Calculated properties

NiCoY2 (space group P4/mmm) | DFT-LDA | ΔEf: -0.27 eV/atom
PtMoHfS6 (space group P3m1) | DFT-LDA | ΔEf: -0.96 eV/atom
Al8Pt2Rh3Ir3 (space group Fmm2), Fmm2 order with 43% unlike pairs | LDA+SOC (remark: doubtful: it includes the strain energy of another functional's geometry) | ΔEf: -0.98 eV/atom
Ti4Ba3SrO12 (space group Amm2) | MACE-MPA-0+D3(BJ) (machine-learned potential) | ΔEf: -3.33 eV/atom
Ta2P (space group Pnma) | rev-vdW-DF2 (remark: doubtful: it includes the strain energy of another functional's geometry) | ΔEf: -0.66 eV/atom
Nb5TiC3 (space group R3) | PET-OMat-S (machine-learned potential) | ΔEf: -0.53 eV/atom
CoAu2Sn4 (space group C2/m) | r²SCAN | ΔEf: -0.07 eV/atom
FeGe2C6P6 (space group P-31m) | r²SCAN+rVV10 | ΔEf: 1.15 eV/atom
Ba2ZnAsBi (space group Cmc21) | WC (remark: doubtful: it includes the strain energy of another functional's geometry) | ΔEf: -0.87 eV/atom
PbTlBr3 (space group Pnma) | r²SCAN | ΔEf: -1.16 eV/atom
TaMn2CoO6 (space group P1) | HSE (remark: doubtful: it includes the strain energy of another functional's geometry) | ΔEf: -2.17 eV/atom
Sb2Ga3As5 (space group Imm2) | GGA-PBEsol | ΔEf: -0.08 eV/atom
SnIn2C (space group P63/mmc) | r²SCAN | ΔEf: 0.60 eV/atom
MoCrSi2C4 (space group P3m1) | MS-PBEl (remark: doubtful: it includes the strain energy of another functional's geometry) | ΔEf: 0.22 eV/atom
InCu2Ni2Pd (space group P3m1) | DFT-LDA | ΔEf: -0.06 eV/atom
Cu2Pd5Sb (space group I4/mmm) | r²SCAN | ΔEf: -0.27 eV/atom
Sn3TiS6Se2 (space group R-3m) | GGA-PBEsol | ΔEf: -0.60 eV/atom
Li2KAsI6 (space group R-3) | MACE-MPA-0 (machine-learned potential) | ΔEf: -1.00 eV/atom
Bi2Tl2Se5 (space group P-3m1) | r²SCAN (remark: doubtful: it includes the strain energy of another functional's geometry) | ΔEf: -0.37 eV/atom
PbSr4SeI2 (space group P2/m) | SevenNet-0 (machine-learned potential) (remark: doubtful: it relaxed to a cell whose proportions differ from the given one's by over 8%) | ΔEf: -1.33 eV/atom
Ga6InP3As4 (space group R3m) | WC (remark: doubtful: it includes the strain energy of another functional's geometry) | ΔEf: -0.31 eV/atom
ZrSHCl (space group R3m) | RPA@r²SCAN | ΔEf: -1.50 eV/atom
WCrTa2N2 (space group P21/m) | r²SCAN | ΔEf: -0.81 eV/atom
Zr2WVC4 (space group R-3m) | DFT-LDA (remark: doubtful: it includes the strain energy of another functional's geometry) | ΔEf: -0.60 eV/atom
Sn3Hf2Se10 (space group C2/m) | PET-MAD-S 1.6 (machine-learned potential) (remark: doubtful: it includes the strain energy of another functional's geometry) | ΔEf: -0.83 eV/atom
MoIn2O6 (space group I-42m) | DFT-LDA | ΔEf: -2.02 eV/atom
Hg2CdMgSe4 (space group R3m), R3m order with 30% unlike pairs | HSE | ΔEf: -0.69 eV/atom
PbCuAgY (space group F-43m) | r²SCAN | ΔEf: -0.22 eV/atom
Al4Ir6Rh3Ag3 (space group Cm) | r²SCAN | ΔEf: -0.18 eV/atom
Rh7In (space group Fm-3m) | r²SCAN | ΔEf: -0.10 eV/atom
CuSmGe (space group Cmcm) | PET-OMat-S (machine-learned potential) | ΔEf: -0.68 eV/atom
La2YBiSb (space group Pmc21) | AM05 (remark: doubtful: it includes the strain energy of another functional's geometry) | ΔEf: -0.94 eV/atom